Calculated properties

Compound; Functional; Result
(21-30) GB in Ru interstitially doped with O at positions 1 and 2; r2SCAN (our DFT code, on a learned potential's structure, mesh ang: 32); "energy of segregation per defect -2.03 eV; boundary energy γ -0.18 J/m2"
S-doped Mo Σ5(310) grain boundary (substitution at the loose site); r2SCAN (VASP, on a learned potential's structure, coarse mesh); energy of segregation per defect -2.46 eV
a Σ5(210) grain boundary in Cu with S for its roomy atom; DFT (r2SCAN); "energy of segregation per defect -1.26 eV; boundary energy γ -0.406 J/m2; excess volume per unit area 1.35 angstrom; specific resistance AR 0.849 fΩ m²"
Σ3(111) boundary in molybdenum containing an interstitial oxygen impurity at site 1; DFT (r2SCAN); "energy of segregation per defect -2.49 eV; boundary energy γ -0.25 J/m2; excess volume per unit area 0.465 angstrom; specific resistance AR 0.917 fΩ m²"